Computed values

We ran DFT-PBE on Ga5AlN6 [No. 146] (uniaxially strained by +0.8% along [0001]) and found that its electron effective mass m* is 0.18 m0.